- the insertion of AlF into H3Si-OH: MP2 (Psi4) barrier to insertion 50.27 kJ mol⁻¹